First-principles data

Calculations on the reaction [S]* + MoCp2H2 → H* + [S]MoH(C5H5)2* (MoCp2H2 = bis(cyclopentadienyl)dihydridomolybdenum) at a full inhibitor layer of butanethiol (bound by BuSH → C4H9* + S* + ½ H2; 2.7 per nm²) on clean W(110) surface (A = 1.48 nm², P = 10 Pa) with transition-state theory on optB88-vdW//r2SCAN+rVV10 (remark: not checked against measurements; a spectator ligand has slipped on or left its metal; with estimated vibrations) yield a log10 of the rate constant of the reaction from the adsorbed state in s⁻¹ (250 °C) of -12.0.
Calculations on the reaction O-H* + Ru(EtCp)(NC4H4) → O-Ru(EtCp)* + pyrrole (Ru(EtCp)(NC4H4) = (ethylcyclopentadienyl)(pyrrolyl)ruthenium) at a full inhibitor layer of acetic acid (bound by AcOH + OH* → C2H3O2* + H2O; 3.4 per nm²) on amorphous SiO2 with 4.1 OH per nm² (1.45 nm² cell, gas at 10 Pa) with transition-state theory on r2SCAN+rVV10 (remark: not checked against measurements; from a constrained structure, not a true saddle; one patch of a glass that a learned potential made; the separated products may be too high; the slab has a lower form; with estimated vibrations) yield a log10 of the net rate per site in s⁻¹, ignoring competing reactions (150 °C) of -22.2, a log10 of the net rate per site in s⁻¹, ignoring competing reactions (250 °C) of -18.4 and a log10 of the net rate per site in s⁻¹, ignoring competing reactions (350 °C) of -15.8.
With DD-r2SCAN, we obtain for Fe on Zr's site in monoclinic ZrO2 in P21/c (in its lowest form at each charge) (remark: the spin is unsure; the supercell may bias an open shell's anisotropy; not checked against measurements) a slope of the formation energy with tensile biaxial strain in the (001) plane (charge 0) of 124 meV/% and a slope of the formation energy with tensile strain under uniaxial stress along [100] (charge 0) of 14 meV/%.
With ωB97M-V//PBE0-D3(BJ), we obtain for the gas-phase reaction SiH3(NSi2H6) → SiH2 + disilazane (NSi2H6: disilylamido) (remark: not checked against measurements) a reaction enthalpy at 298 K of 279.7 kJ/mol, a Gibbs energy of reaction at 298 K and 1 bar of 232 kJ/mol, a Gibbs energy of reaction at 500 K and 1 bar of 199 kJ/mol and a Gibbs energy of reaction at 700 K and 1 bar of 167 kJ/mol.